crystal & space group & system & theory & E$_{strain}$ [meV atom⁻¹] & average in-plane stress (tensile positive) [GPa] \\
\hline
hafnium dioxide (HfO$_2$) & P4$_2$/nmc, No. 137 & ε$_{biax}$ = +3% in the (110) plane, all other strains zero & PBE & 23.10 & 10.54 \\
Ru$_3$Si$_2$Y & P6/mmm, No. 191 & biaxially strained by +1.5% in the (10$\bar{1}$0) plane & PBEsol & 7.143 & 4.915 \\
MoN$_2$Zr & P$\bar{6}$m2, No. 187 & biaxially strained by -1% in the (0001) plane & PET-OMAD-S (machine-learned potential) & 2.769 & -4.230 \\
CoMoNiSi$_3$ & R3m, No. 160 & biaxially strained by -0.8% in the (0001) plane & PET-OMAD-S (machine-learned potential) & 1.603 & -2.360 \\